MS-PBEl gives Sc substituting for Ti in TiV5 [C2/m] (1 in 4) a density of states within about 0.4 eV of the Fermi level of 1.525 states/eV per atom. PBEsol gives Pd substituting for Sn in Ti2Sn [P63/mmc] (16.7% Pd) a density of states within about 0.4 eV of the Fermi level of 1.065 states/eV per atom. SOGGA gives Ru incorporated on the Ga sublattice in L12 Fe3Ga [#221] (1/8 substitution) (remark: doubtful) a density of states within about 0.4 eV of the Fermi level of 0.867 states/eV per atom, a spin polarisation near the Fermi level of -6.13 %, a net spin moment of the cell of 49.93 μB and a largest spin moment on one atom of 2.231 μB. MS-B86bl gives a neutral O vacancy in Sc5O2 [P-1] (28-atom cell) a density of states within about 0.4 eV of the Fermi level of 1.049 states/eV per atom. r²SCAN+SOC gives the neutral Ge vacancy in CaIr2Ge2 [#139] (periodic cell with 25 atoms) a density of states within about 0.4 eV of the Fermi level of 0.416 states/eV per atom. PBEsol gives TiNbMoAl5 [#123] a density of states within about 0.4 eV of the Fermi level of 0.623 states/eV per atom. PBEsol gives ordered Hf0.25Zr0.75IrSb [#111] a density of states within about 0.4 eV of the Fermi level of 0.321 states/eV per atom, a shear modulus (Hill average) of 63.62 GPa, a Young's modulus (Hill average) of 167.5 GPa, an elastic constant C11 of 248.8 GPa, an elastic constant C12 of 106.2 GPa and an elastic constant C13 of 105.3 GPa. HSE06 predicts that a neutral Ni-on-Zr antisite in Zr3PdNiCuAl3 [P-6] (27-atom cell) has a density of states within about 0.4 eV of the Fermi level of 0.474 states/eV per atom. HSE06 predicts that SrPt2CuGa [#119] has a density of states within about 0.4 eV of the Fermi level of 0.323 states/eV per atom. PBEsol gives the neutral Fe vacancy in Sc5Fe2Cu [#69] (periodic cell with 32 atoms) a density of states within about 0.4 eV of the Fermi level of 1.069 states/eV per atom. HSE06 gives a neutral Ga vacancy (site 3 of 5) in InGa5N5Sb [P3m1] (36-atom cell) a density of states within about 0.4 eV of the Fermi level of 0.233 states/eV per atom. HISS predicts that a neutral Ge interstitial in ordered YNi2Sn0.5Ge1.5 [#115] (periodic cell with 30 atoms) has a density of states within about 0.4 eV of the Fermi level of 0.334 states/eV per atom.